Simulation summary

1. Ru₄BaSi₄ (P4₂/n): DFT (r2SCAN) reflectance at 450 nm 42 %, reflectance at 550 nm 46 %, reflectance at 633 nm 46 %, reflectance at 650 nm 45 %
2. Ga₂CuPdBa (P4/nmm): DFT (r2SCAN) reflectance at 450 nm 55 %, reflectance at 550 nm 63 %, reflectance at 633 nm 71 %, reflectance at 650 nm 72 %
3. Ir₂Ca₃Ge₃ (Cmcm): DFT (r2SCAN) reflectance at 450 nm 43 %, reflectance at 550 nm 44 %, reflectance at 633 nm 47 %, reflectance at 650 nm 47 %
4. IrPd4In5 (P4/mmm): DFT (r2SCAN) reflectance at 450 nm 43 %, reflectance at 550 nm 43 %, reflectance at 633 nm 49 %, reflectance at 650 nm 51 %
5. InIr4Se8 (F-43m): DFT (r2SCAN) reflectance at 450 nm 37 %, reflectance at 550 nm 37 %, reflectance at 633 nm 38 %, reflectance at 650 nm 39 %
6. Al₅Zn₃Ba₂ (P4̄m2): DFT (r2SCAN) reflectance at 450 nm 56 %, reflectance at 550 nm 58 %, reflectance at 633 nm 59 %, reflectance at 650 nm 59 %
7. CaCuAu11 (C2/m): DFT (r2SCAN) reflectance at 450 nm 48 %, reflectance at 550 nm 60 %, reflectance at 633 nm 71 %, reflectance at 650 nm 73 %
8. Fe₄WTa (F4̄3m): DFT (r2SCAN) reflectance at 450 nm 60 %, reflectance at 550 nm 59 %, reflectance at 633 nm 59 %, reflectance at 650 nm 59 %
9. BiPd₆Ba₂Sb (C2/m): r2SCAN+rVV10 reflectance at 450 nm 50 %, reflectance at 550 nm 48 %, reflectance at 633 nm 51 %, reflectance at 650 nm 51 %
10. Pt₃Pd₂Sr (P6/mmm): DFT (r2SCAN) reflectance at 450 nm 63 %, reflectance at 550 nm 64 %, reflectance at 633 nm 64 %, reflectance at 650 nm 65 %
11. Al₅CuZr₂ (Pbam): DFT (r2SCAN) reflectance at 450 nm 52 %, reflectance at 550 nm 52 %, reflectance at 633 nm 49 %, reflectance at 650 nm 49 %
12. Ru₂Ti₃ (P4/mmm): DFT (r2SCAN) reflectance at 450 nm 59 %, reflectance at 550 nm 59 %, reflectance at 633 nm 58 %, reflectance at 650 nm 57 %
13. Ga₂Zn₂Hf₃ (Immm): DFT (r2SCAN) reflectance at 450 nm 43 %, reflectance at 550 nm 44 %, reflectance at 633 nm 47 %, reflectance at 650 nm 48 %
14. ScNi2Pt (P4/mmm): DFT (r2SCAN) reflectance at 450 nm 60 %, reflectance at 550 nm 64 %, reflectance at 633 nm 63 %, reflectance at 650 nm 63 %
15. Mg4ZnGa2 (Cmcm): DFT (r2SCAN) reflectance at 450 nm 79 %, reflectance at 550 nm 80 %, reflectance at 633 nm 78 %, reflectance at 650 nm 77 %
16. InCuAu₂ (I4̄m2): DFT (r2SCAN) reflectance at 450 nm 64 %, reflectance at 550 nm 70 %, reflectance at 633 nm 74 %, reflectance at 650 nm 75 %
17. ScTiCu4GaAl (P4/mmm): DFT (r2SCAN) reflectance at 450 nm 41 %, reflectance at 550 nm 38 %, reflectance at 633 nm 46 %, reflectance at 650 nm 47 %
18. SrPdGa3 (I4mm): DFT (r2SCAN) reflectance at 450 nm 59 %, reflectance at 550 nm 70 %, reflectance at 633 nm 76 %, reflectance at 650 nm 76 %
19. NiAs-type CoSb (P6₃/mmc): DFT (r2SCAN) reflectance at 450 nm 40 %, reflectance at 550 nm 45 %, reflectance at 633 nm 54 %, reflectance at 650 nm 55 %
20. Al₂GaAg₂ (R3̄m): DFT (r2SCAN) reflectance at 450 nm 83 %, reflectance at 550 nm 81 %, reflectance at 633 nm 81 %, reflectance at 650 nm 80 %
21. Sn₂Zn₂YbBa (P3̄m1): DFT (r2SCAN) reflectance at 450 nm 50 %, reflectance at 550 nm 53 %, reflectance at 633 nm 50 %, reflectance at 650 nm 49 %
22. Sc₂Y (R3̄m): DFT (r2SCAN) reflectance at 450 nm 53 %, reflectance at 550 nm 56 %, reflectance at 633 nm 56 %, reflectance at 650 nm 56 %
23. RhSr₃Ge₃ (Cmcm): DFT (r2SCAN) reflectance at 450 nm 40 %, reflectance at 550 nm 47 %, reflectance at 633 nm 49 %, reflectance at 650 nm 48 %
24. Y₆BTe₅ (C2/m): r2SCAN+rVV10 reflectance at 450 nm 27 %, reflectance at 550 nm 23 %, reflectance at 633 nm 28 %, reflectance at 650 nm 29 %